| Formula | Space group | Method | Result |
|---|---|---|---|
| Hf3O8Zr | I-42m | PBEsol | theoretical band gap 4.39 eV |
| GaSiTaZn | I-4m2 | HSE06 | elastic Debye temperature 412.9 K |